Simulation summary

Formula, Space group, System, Method, Enthalpy of formation [eV/atom]
TaRe2B6, "R-3m, No. 166", no spin, r2SCAN, -0.5
ScRh2Be, "P4/mmm, No. 123", -, r2SCAN, -0.8